trigonal TaW₄Mo [P3̄m1, #164] by EAM (force field) (remark: without LO-TO splitting) => highest optical phonon frequency at Γ 229 cm⁻¹
SrFeN2 [P21/c] by PET-OMat-S (machine-learned potential) (remark: without LO-TO splitting) => highest optical phonon frequency at Γ 819 cm⁻¹
orthorhombic Mg₄La₂IrRh [Amm2, #38] by PET-OMAD-S (machine-learned potential) (remark: without LO-TO splitting) => highest optical phonon frequency at Γ 253 cm⁻¹
orthorhombic Pd₅CuGa₆ [Cmmm, #65] by PET-OMat-S (machine-learned potential) (remark: without LO-TO splitting) => highest optical phonon frequency at Γ 179 cm⁻¹
monoclinic SnSbTe₃ [P2₁/m, #11] by rVV10 (remark: without LO-TO splitting) => highest optical phonon frequency at Γ 151 cm⁻¹
monoclinic MgSn₃O₄ [C2/m, #12] by MACE-MPA-0+D3(BJ) (machine-learned potential) (remark: without LO-TO splitting) => highest optical phonon frequency at Γ 519 cm⁻¹
BaScIrO6 [P312] by DFT (PBEsol) (remark: without LO-TO splitting) => highest optical phonon frequency at Γ 719 cm⁻¹
monoclinic BiSb₃Te₆ [Pm, #6] by PET-OMat-S+D3(BJ) (machine-learned potential) (remark: without LO-TO splitting) => highest optical phonon frequency at Γ 159 cm⁻¹
trigonal Hf₂Zr₃N₄ [P3̄m1, #164] by SevenNet-l3i5 (machine-learned potential) (remark: without LO-TO splitting) => highest optical phonon frequency at Γ 528 cm⁻¹
monoclinic Mg₂PdAu₆ [C2/m, #12] by EAM (force field) (remark: without LO-TO splitting) => highest optical phonon frequency at Γ 349 cm⁻¹
tetragonal ordered CuIn₀.₅Al₀.₅Te₂ [I4̄2m, #121] by PET-OMAD-S (machine-learned potential) (remark: without LO-TO splitting) => highest optical phonon frequency at Γ 319 cm⁻¹
orthorhombic LaYGe₃ [Cmcm, #63] by DFT (PBEsol) (remark: without LO-TO splitting) => highest optical phonon frequency at Γ 220 cm⁻¹
MgRuNiGa [F-43m] by DFT (PBEsol) (remark: without LO-TO splitting) => highest optical phonon frequency at Γ 338 cm⁻¹
rhombohedral LaFe₂Si [R3m, #160] by DFT (PBEsol) (remark: without LO-TO splitting) => highest optical phonon frequency at Γ 373 cm⁻¹
Ru4FeGa5 [P4/mmm] by MACE-MPA-0 (machine-learned potential) (remark: without LO-TO splitting) => highest optical phonon frequency at Γ 197 cm⁻¹
tetragonal Ta₈Pd [I4/mmm, #139] by EAM (force field) (remark: without LO-TO splitting) => highest optical phonon frequency at Γ 155 cm⁻¹
monoclinic Sc₄Ni₂GaGe₄ [C2/m, #12] by DFT (r2SCAN) (remark: without LO-TO splitting) => highest optical phonon frequency at Γ 279 cm⁻¹
tetragonal RhCo₂Ni [P4mm, #99] by SevenNet-l3i5 (machine-learned potential) (remark: without LO-TO splitting) => highest optical phonon frequency at Γ 285 cm⁻¹
tetragonal ordered Mg₂.₅Zn₀.₅Ga₂ [P4/mmm, #123] by DFT (PBEsol) (remark: without LO-TO splitting) => highest optical phonon frequency at Γ 228 cm⁻¹
tetragonal Nb₆PtGa [I4/mmm, #139] by PET-MAD-S 1.6 (machine-learned potential) (remark: without LO-TO splitting) => highest optical phonon frequency at Γ 261 cm⁻¹
tetragonal NaBGeO₄ [I4̄, #82] by SevenNet-0 (machine-learned potential) (remark: without LO-TO splitting) => highest optical phonon frequency at Γ 903 cm⁻¹
tetragonal Y₃Au₂Zn [P4/mmm, #123] by PET-OMAD-S (machine-learned potential) (remark: without LO-TO splitting) => highest optical phonon frequency at Γ 162 cm⁻¹
hexagonal Zn₃SeTe₂ [P6₃mc, #186] by Stillinger-Weber (force field) (remark: without LO-TO splitting) => highest optical phonon frequency at Γ 310 cm⁻¹
BaMgAuGa2 [Imm2] by PET-OMAD-S (machine-learned potential) (remark: without LO-TO splitting) => highest optical phonon frequency at Γ 228 cm⁻¹
monoclinic Hf₂Zr₂VN₅ [C2/m, #12] by PET-OMat-S (machine-learned potential) (remark: without LO-TO splitting) => highest optical phonon frequency at Γ 581 cm⁻¹
monoclinic ordered In₀.₈Al₀.₂N [Cm, #8] by PET-MAD-S 1.6 (machine-learned potential) (remark: without LO-TO splitting) => highest optical phonon frequency at Γ 678 cm⁻¹
monoclinic ordered NaCl₀.₈Br₀.₂ [C2/m, #12] by DFT (PBEsol) (remark: without LO-TO splitting) => highest optical phonon frequency at Γ 202 cm⁻¹
LaIrZn [P-6m2] by DFT (PBEsol) (remark: without LO-TO splitting) => highest optical phonon frequency at Γ 221 cm⁻¹
monoclinic Co₂Pt₂Ni₃ [C2/m, #12] by DFT (PBEsol) (remark: without LO-TO splitting) => highest optical phonon frequency at Γ 258 cm⁻¹
monoclinic ordered MgGe₀.₅Si₀.₅O₃ [P2₁/c, #14] by DFT (PBEsol) (remark: without LO-TO splitting) => highest optical phonon frequency at Γ 784 cm⁻¹
Ca3Pt4Si2 [C2/m] by SevenNet-0 (machine-learned potential) (remark: without LO-TO splitting) => highest optical phonon frequency at Γ 354 cm⁻¹
hexagonal Fr₃OI [P6₃/mmc, #194] by PET-MAD-S 1.6 (machine-learned potential) (remark: without LO-TO splitting) => highest optical phonon frequency at Γ 332 cm⁻¹